First-principles data

At the DFT-r2SCAN level, bulk diffusion of Cu in fcc Au (remark: this method missed its lab check) shows a migration barrier of the pair of substitutional Cu and a vacancy on Au sites of 0.52 eV.